{"compound": "AgTaO3", "space_group": "R-3c", "method": "PBEsol", "enthalpy of formation [eV per atom]": -2.0}